Simulation summary

## tetragonal SrTiO3 in I4/mcm, Mg on Ti's site next to interstitial H, charge 0, spin 1/2, about C1 symmetry, nucleus: Sr with 12 O at 2.61 to 2.92 Å, 2.81 Å from the atom with the most spin
DD-PBE0 on HSE06 geometries results
remark: this charge is never the stable one; some of the distortion may be the host's own
quadrupole coupling eQVzz/h of ⁸⁷Sr: 15.0 MHz
net spin on the atom (in its Voronoi cell): -0.002 electrons

## baddeleyite-type HfO$_{2}$, Sr at the Hf position paired with Nb at the Hf position, charge 0, spin 1/2, about C1 symmetry, nucleus: Sr with 7 O at 2.33 to 2.47 Å, part of the defect, 2.37 Å from the atom with the most spin
HSE06 results
remark: this charge is never the stable one; the sign means little, as η is near 1
quadrupole coupling eQVzz/h of ⁸⁷Sr: 67.6 MHz
field-gradient asymmetry η: 0.98